rhombohedral InGaZnO₄ (R3m) with Br substituting for 6.25% of the O (3.1×10²¹ dopants per cm³), crystal with Ga and Zn in separate layers, periodic array of neutral dopants, site beside 1 Ga and 3 Zn, at the undoped r2SCAN lattice, site symmetry 3m, no spin-orbit coupling; TASK on r2SCAN geometries (remark: the same calculation in HSE06 missed its lab check; the structure may be peculiar to so small a cell); calculated bandgap shift upon doping, measured between the host-like band edges: 0.074 eV
gaseous LaC15H21O, the monomer of La2(C5H4Me)4(OiPr)2, from the crystal with space group P21/c, 2 formula units per primitive cell, hypothetical packing copied from the Y analogue; rev-vdW-DF2; electric dipole moment: 1.12 D
In₂O₃ in the amorphous state, In atom (bonded to 5 O; to 4 O without the defect; 2.54 Å from the defect) at interstitial H (charge -1; as a hydroxyl; nearest metals In at 2.5 Å, In at 2.6 Å, In at 2.8 Å, In at 2.9 Å and In at 3.0 Å); HSE06 on r2SCAN geometries (remark: such values missed their lab check, which had only other elements; a learned potential made the glass; it may ionize in a larger cell; metals trap two of the electrons, and in HSE06 such forms are almost never as stable as charge +1; includes a lasting rearrangement of the glass); QCC C_Q for In-115: -267 MHz
α-cristobalite SiO2(101) with 4.9 single silanols per nm², reaction O-AlEt2* + N2H4 → O-AlEt(NHNH2)* + C2H6 (co-reactant's ligand exchange; following O-H* + AlEt3 → O-AlEt2* + C2H6; the grafted Al is bonded to one O and one OH of the surface), 1.63 nm² cell; HSE06-D3(BJ)//r2SCAN+rVV10 (remark: not checked against measurements; includes a rearrangement of the surface); reactant adsorption energy (negative if bound): -1.22 eV
the reaction Ta(CH3)3Cl2* → Ta(CH3)2Cl2* + CH3* on Si-terminated TaSi2(10-12) precovered with 6.5 I per nm², 1.53 nm² cell; rev-vdW-DF2 (remark: this method missed its lab check on clean surfaces' barriers; the surface itself rearranges; the layer rearranges into a higher form than its reference, and a lower one may exist; the search may have missed a lower arrangement of the layer; only an estimate, as no saddle converged; it binds differently on the clean surface); TS energy shift, covered minus clean surface, gas-referenced: 2.29 eV
the aqueous cleavage of the Ge-O bond of Ge(OH)3-OGe(OH)3 (a cluster model of GeO2) by H3PO4, 6 further explicit waters, etchant at 1 mol/L, associative path; ωB97M-V/SMD//B3LYP-D4 (remark: this method missed its lab check; B3LYP-D4 and ωB97M-V disagree, so the saddle may be misplaced); Gibbs energy of activation at 25 °C taken as the largest increase from the reactants or any preceding minimum: 40.5 kJ mol⁻¹; common logarithm of the transition-state theory (TST) rate per bond per second in 1 molar etchant at 25 °C: 5.7; log10 of the dilute-limit bimolecular TST rate constant per bond in M⁻¹ s⁻¹ at 25 °C: 5.7
2H-MoS₂ (P63/mmc) substitutionally doped with technetium to 7.7×10²⁰ cm⁻³ (4.17% of the molybdenum sites), bulk layered crystal, periodic array of neutral dopants, at the undoped r2SCAN+rVV10 lattice, site symmetry mm2, no spin-orbit coupling; TASK on r2SCAN+rVV10 geometries (remark: not checked against measurements; another form is close in energy, and other methods may prefer it); mean energy of the majority-spin Tc d level in the conduction band above the valence band edge: 1.29 eV; bottom of the majority-spin technetium d band within the conduction band above the valence-band edge: 1.20 eV; majority-spin Tc d CB resonance, upper edge above Ev: 1.39 eV; majority-channel occupation of the conduction-band Tc d level: 0.0 %; Tc character of the majority spin Tc d-derived conduction-band level: 27 %
reaction Ir(C2H4)2(acac)* → Ir(C2H4)(acac)* + C2H4* on Ir(111) precovered with 5.6 CO per nm², 1.61 nm² cell, acac: acetylacetonate; harmonic transition-state theory on RPBE//rev-vdW-DF2 (remark: may be too fast, as any rise to the separated fragments isn't counted; the reactant is unbound in this method, so this means little); log10 of the rate constant of the forward reaction in s⁻¹ at 200 °C: 6.9; log10 of the rate constant of the forward reaction in s⁻¹ at 300 °C: 8.0; log10 of the rate constant of the forward reaction in s⁻¹ at 400 °C: 8.8
hydroxylated α-Al₂O₃(0001) surface with 15.3 bridging OH groups per nm², band of the C-C stretch of CH3 bonded to C (mixed with the C-C stretch of CH2 bonded to C and Si; one mode per cell) at the reacting site after the step O-H* + Si(nPr)Cl3 → O-Si(nPr)Cl2* + HCl, 1.4 nm² cell; r2SCAN+rVV10 (remark: such values missed their lab check in r2SCAN+rVV10; the product may have lower forms); harmonic vibrational frequency: 1049 cm-1; harmonic wavenumber after deuteration (H → D): 863 cm-1
amorphous InGaZnO₄ with an OH coverage of 6.9 nm⁻², etch step *Zn + *OH + HF(g) + NH3(g) → *Zn-F + H2O(g) + NH3(g) (HF turning OH into H2O, with NH3 as the proton's relay, with its F going to Zn), 1.16 nm² cell; RPBE//r2SCAN+rVV10 (remark: not checked against measurements; a better way to the gas may need less; one patch of a glass that a learned potential made; the product is barely a minimum; the surface is metastable, as it has a lower form); total desorption energy of both volatile products: 1.15 eV
clean Mo(110) surface, band of the symmetric W-C stretch of C bonded to O and W (mixed with the skeletal bend at C bonded to O and W; one mode per cell) at the reacting site after the step W(CO)6 → W(CO)5* + CO*, 1.1 nm² cell; rev-vdW-DF2 (remark: the product may have lower forms); ⟨d⟩ of the stretching bonds: 2.042 angstrom
near-interfacial V_O defect with one S atom added, a-La₂O₃ on a-SiO₂, 1.8 Å into the amorphous La2O3 from interface 1; HSE06 (remark: one site in one model; a metastable level; the defect moves or rebonds away from this site; includes a wider rearrangement of the stack; an unsure charge correction; its depth differs with its charge; this method missed its lab check); (+5/+4) charge transition level above the a-La₂O₃ VBM: 1.62 eV; (+4/+3) charge transition level above the a-La₂O₃ VBM: 3.31 eV; (+2/+1) charge transition level above the a-La₂O₃ VBM: 3.47 eV
monoclinic (P21/c) HfO2 with Ca on 6.25% of the cation sites and Nb on 12.5% of the cation sites, stress-free, one quasi-random Hf26Nb4Ca2O64 cell; r2SCAN+rVV10; effective coordination number of Nb: 6.2; mean bond length of niobium atoms: 2.029 angstrom; effective coordination number of Hf: 6.7; mean bond length of hafnium atoms: 2.125 angstrom; effective coordination number of Ca: 6.8; mean bond length of calcium atoms: 2.284 angstrom
N₂O adsorbed on aminated monoclinic HfO₂(001), with 3.8 bridging NH₂ and 3.8 bridging OH per nm², coverage 0.95 per nm², intact; RPBE-D3//r2SCAN+rVV10 (remark: not checked against measurements; the surface is metastable, as it has a lower form); Ead (negative values indicate attraction to the surface): -0.22 eV
hafnon (HfO₄Si), Si(Hf)-V(Hf) complex, charge 0, spin 1, about C1 symmetry, nucleus: Hf with 8 O at 1.99 to 2.37 Å, 2.37 Å from the atom with the most spin; HSE06 (remark: the isotropic part lacks core polarization); ¹⁷⁷Hf A-tensor eigenvalue of smallest magnitude: -5.49 MHz; ¹⁷⁷Hf HFC principal value Aii (second largest in magnitude): -5.66 MHz; ¹⁷⁷Hf principal hyperfine coupling constant (largest in magnitude): -6.33 MHz
SiBr₂(ads) → SiBr(ads) + Br(ads) on NbSi₂(101̄2) (Si termination, Si precoverage 15.6 nm⁻²), 1.53 nm² cell; r2SCAN+rVV10//rev-vdW-DF2 (remark: the same calculation in rev-vdW-DF2 missed its lab check on clean surfaces' barriers; the surface itself rearranges; an adsorbed state may be short-lived; the layer has a lower arrangement that the search missed; the layer is metastable); barrier height from the adsorbed reactant to the transition state: 0.47 eV
monoclinic O₂Zr (P2₁/c), Ta(Zr)-V(Zr) complex, in its lowest form at each charge; r²SCAN (remark: not checked against measurements); charge-state -3 relaxation volume, Fermi level pinned to the valence band edge: 3.7 Å3; ΔV_rel (q = -3, EF = EC): 3.3 Å3; slope of defect formation energy vs. (001) biaxial tensile strain, charge state -3, Fermi level at VBM: -140 meV/%; dE_f/dε (uniaxial stress ∥ [100], tensile ε > 0, q = -3, EF = E_VBM): -131 meV/%
wurtzite GaN with Gd on 33.3% of the cation sites, (0001) film at 0% biaxial strain, one quasi-random Ga32Gd16N48 cell, uniform polarization reversal through the layered hexagonal structure; LDA (remark: the same calculation in r2SCAN+rVV10 missed its lab check; real films switch at far lower fields); ideal coercive field from the steepest point of the switching energy profile, forward: 30.2 MV/cm; homogeneous-switching coercive field from the path's steepest slope, backward: 30.7 MV/cm
RuO2 (P42/mnm), N trapped at a vacancy of O, N next to 3 Ru, including the vacancy's formation, N taken from NH3 with release of H2, removed O referred to the pure element; r²SCAN (remark: not checked against measurements; run without spin, though r2SCAN would give the crystal moments); solution energy E_sol excluding zero-point energy: 3.48 eV; solution energy E_sol including zero-point energy: 3.06 eV
amorphous SiCN:H with a hydrogen content of 21 at.% (simulation cell Si₄₆N₃₂C₂₆H₂₈), reaction Si-H + H2 → Si-H + H2 of one molecule with one Si-H bond, at one 1.49 Å bond picked as typical, with the attacked Si bonded to 1 H, 2 N and 1 C, and the leaving H to 1 Si; transition-state theory on r2SCAN+rVV10 (remark: not checked against measurements; the glass is a bond-switching model; other bonds change too; no tunnelling or back reaction); log10 of the frequency factor in s⁻¹ at 25 °C, zero-point term included: 9.8; log10 of the frequency factor in s⁻¹ at 400 °C, zero-point term included: 9.6; log10 of the frequency factor in s⁻¹ at 900 °C, zero-point term included: 9.4
Ni₂Si (Pnma), randomly distributed Cl_Si substitutional defects, 6.2 per 100 lattice sites, or 19% of the Si sites; r2SCAN on PBEsol geometries (remark: many defects may have changed form on relaxing); density of states at the Fermi level: 0.47 states/(eV atom)
hydroxylated (111) surface of bixbyite-type Y₂O₃ with a bridging OH coverage of 3.1 nm⁻², C atom (in C5HF6O2; bonded to H and 2 C) of reacted hexafluoroacetylacetone (enol) (split into C5HF6O2 (on Y) and H (on O)), coverage 0.52 per nm²; r2SCAN ΔSCF on r2SCAN+rVV10 geometries (remark: not checked against measurements; other products may be lower); initial-state part of the C 1s shift (relative to C bonded to H and 2 C in gaseous Hhfac): -1.27 eV
CaMgSi₂O₆ in the amorphous state, reaction Ca-O + HF → Ca-F + H-O of one molecule with one Ca-O bond, at one 2.36 Å bond picked as typical, with the attacked Ca bonded to 6 O, and the leaving O to 1 Si, 1 Mg and 1 Ca at angles of 104° and 129° to the bond; r2SCAN on r2SCAN+rVV10 geometries (remark: not checked against measurements; a learned potential made the glass; other bonds change too; the search is unsure in glasses with a metal); encounter complex energy relative to the infinitely separated molecule and glass: -0.51 eV
SiH₂I* → SiHI* + H* on Si-terminated ZrSi₂(021) (c < a < b); harmonic transition-state theory on optB88-vdW//rev-vdW-DF2 (remark: the same calculation in rev-vdW-DF2 missed its lab check on barriers; a pose with a barely broken bond is lower); log10 of the rate constant of the forward reaction in s⁻¹ at 200 °C: 7.2; log10 of the rate constant of the forward reaction in s⁻¹ at 300 °C: 8.2; log10 of the rate constant of the forward reaction in s⁻¹ at 400 °C: 8.9
Si(110):H (1 H per top Si) after H → F exchange at 9.6 sites/nm², recoil ejection of SiF from the surface, kick along the outward normal to the group SiF as a whole, which has 3 Si-Si bonds to the surface and whose Si lies 1.34 Å below the highest atom, 1.25 nm² cell at 0 K; r²SCAN (remark: this method missed its lab check on differences between elements' cohesive energies); ΔE for removal of neutral SiF to infinity (all atoms frozen): 6.35 eV
zircon-type O₄SiZr, interstitial hydrogen (Hᵢ) diffusion, path: the lowest for long-range travel, charge -1; r²SCAN (remark: not checked against measurements); minimum eigenvalue of ΔPij = Pij(saddle) − ⟨Pij(ground state)⟩, averaged over orientations, P being the elastic dipole tensor (positive for expansion): -6.4 eV; intermediate principal value of the saddle-point elastic dipole tensor relative to the orientation-averaged ground state (positive = expansive): -1.3 eV; ΔP_max, largest principal elastic dipole of the transition state after subtracting the orientation-averaged ground-state dipole (positive for dilatation of the crystal): 3.8 eV
amorphous MgAl2O4, one Ne atom, at one cell's bottleneck, in a ring of 2 Al, 2 Mg and 4 O atoms, centred 1.86 Å from the nearest atom of the undisturbed glass, closest contact Ne to Al 2.13 Å; r2SCAN on r2SCAN+rVV10 geometries (remark: not checked against measurements; a learned potential made the glass); activation energy for permeation, from the gas phase to the top of the easiest path through the glass: 2.43 eV; activation energy for diffusion, from the most stable site to the top of the easiest path through the glass: 2.28 eV
amorphous In-Ga-Zn-O (In:Ga:Zn = 5:1:6), O atom (bonded to 1 In, 1 Ga and 1 Zn; 2.74 Å from the defect) at an O vacancy holding one H (charge -1; as H on metal; the missing O was bonded to 4 Zn; nearest metals Zn at 1.8 Å, Zn at 1.9 Å, Zn at 2.1 Å, Zn at 2.1 Å and Ga at 3.5 Å); HSE06 on r2SCAN geometries (remark: such values missed their lab check; a learned potential made the glass; it may ionize in a larger cell; metals trap two of the electrons, and in HSE06 such forms are almost never as stable as charge +1); NQCC C_Q for ¹⁷O: 4.22 MHz
amorphous In-Ga-Zn oxide (In:Ga:Zn = 4:2:3), Zn atom (bonded to 3 O and 1 H; to 4 O without the defect; 1.59 Å from the defect) at an O vacancy holding one H (charge -1; as H on metal; the missing O was bonded to 1 In, 1 Ga and 2 Zn; nearest metals Zn at 1.6 Å, Ga at 1.7 Å, Zn at 2.0 Å, In at 2.6 Å and Zn at 3.2 Å); r²SCAN (remark: not checked against measurements; a learned potential made the glass; it may ionize in a larger cell; metals trap two of the electrons, and in HSE06 such forms are almost never as stable as charge +1; without the cell's charged background, about 0.2 eV higher per unit of positive charge; with the core hole its sign may differ); initial-state Zn 1s core-level shift (CLS) from the mean Zn binding energy in the defect-free film: 0.62 eV; initial-state chemical shift of the Zn 1s XPS binding energy from the same atom's defect-free value: 0.72 eV
individual Si atom on the (0001) surface of Zr; transition-state theory on r2SCAN+rVV10 with PBEsol's prefactor (remark: this method missed its lab check on barriers; the slab's magnetism may be an artefact); adatom hop rate per path along the easy diffusion direction at 25 °C: 2.1e+11 s⁻¹
amorphous In-Ga-Zn-O (In:Ga:Zn = 2:1:3), O atom (bonded to 1 Ga and 3 Zn at 1.96 to 2.03 Å), defect-free, quenched sample 3; LAK on r2SCAN geometries (remark: such values missed their lab check; a learned potential made the glass); NQCC C_Q for ¹⁷O: 1.32 MHz
[Ru(C₆H₅O₇)(OH)(H₂O)₂] in aqueous solution, octahedral, triplet, ligand bound by 1 alcohol O and 2 carboxyl O, protonated at carboxyl O; ligand, in any protonation state: citrate; B3LYP-D4/C-PCM with no outer waters; r(O–H) for the most positive H: 0.974 angstrom; vibrational ZPE: 480.6 kJ mol⁻¹; CN(Ru): 6